Calculated properties

V4Pd3CaO12 [R-3] / r2SCAN+U / states at the Fermi level: 0.068 per eV per atom
Al2Sr3Sb4 [C2/m] / r2SCAN+rVV10 / states at the Fermi level: 0.035 per eV per atom
AgY3N [Imma] / r2SCAN / states at the Fermi level: 0.76 per eV per atom
AlMnMg14 [Amm2] / r2SCAN / states at the Fermi level: 0.40 per eV per atom
GaPd6Mo [P4/mmm] / r2SCAN / states at the Fermi level: 0.42 per eV per atom
Al6TaZr [P4/mmm] / r2SCAN / states at the Fermi level: 0.20 per eV per atom
GaCuSe2 [P3m1] / r2SCAN / states at the Fermi level: 0.14 per eV per atom
AgSb2TeS3 [R-3m] / r2SCAN+rVV10 / states at the Fermi level: 0.34 per eV per atom
SrRh2Ga9 [P6/mmm] / r2SCAN / states at the Fermi level: 0.14 per eV per atom
ordered SnTe0.8Se0.2 [I4/mmm] / r2SCAN+rVV10 / states at the Fermi level: 0.022 per eV per atom
ZrHf2Sc [R3m] / r2SCAN / states at the Fermi level: 1.31 per eV per atom
BiSn4Au3Sr2 [P-4m2] / r2SCAN / states at the Fermi level: 0.35 per eV per atom
SnMgPr [I4/mmm] / r2SCAN / states at the Fermi level: 0.42 per eV per atom
Ti2Mn3Ga [P63/mmc] / r2SCAN / states at the Fermi level: 0.81 per eV per atom
Cu3Zr4P8 [P-4m2] / r2SCAN / states at the Fermi level: 0.26 per eV per atom
Al4AgBa3 [Pmmn] / r2SCAN / states at the Fermi level: 0.35 per eV per atom
Nb2C [Pnnm] / r2SCAN / states at the Fermi level: 0.40 per eV per atom
Mg2InGa [P4/mmm] / r2SCAN / states at the Fermi level: 0.33 per eV per atom
Ba3Ag4Al2 [C2/m] / r2SCAN / states at the Fermi level: 0.51 per eV per atom
Bi4Pd3 [C2/m] / r2SCAN / states at the Fermi level: 0.38 per eV per atom
Ni4Co15V [P4/mmm] / r2SCAN / states at the Fermi level: 0.85 per eV per atom
AgPd4La2As3 [P-4m2] / r2SCAN / states at the Fermi level: 0.38 per eV per atom
Sc4GaGeN [Cmcm] / r2SCAN / states at the Fermi level: 0.11 per eV per atom
InZn3Pd4 [R-3m] / r2SCAN / states at the Fermi level: 0.39 per eV per atom